Simulation summary

- ordered InGa0.5Al0.5S3 (space group P-6m2), at 0.5 GPa: PBEsol V/N 21 Å3/atom
- HfZrAs3Se (space group P4mm), +3% biaxial strain in the (110) plane: PET-OMat-S (machine-learned potential) V/N 20 Å3/atom